DFT results

| compound | space group | functional | density of electronic states g(E) within roughly 0.2 eV on either side of the Fermi level [states/eV per atom] |
|---|---|---|---|
| CuO3Sr2 | Immm | DFT-PBEsol | 0.118 |